DFT results

Crystal, Case, Method, Remark, Bader charge of N with the core hole (hole charge included) [e]
β-Si3N4 (0001) with surface densities of 6.0 nm⁻² for NH2 and 6.0 nm⁻² for NH, "surface N atom (bonded to 2 H and Si, and to F of the adsorbate; donating an H bond to F; level with the adsorbate-free surface's top heavy atom) beside reacted ClF3 (split into ClF2 (with no bond to the surface) and F (on N)), coverage 0.67 per nm²", r2SCAN on r2SCAN+rVV10 geometries, "other products may be lower; less sure, as electrons probably drifted into a level that the hole pulls down", -0.90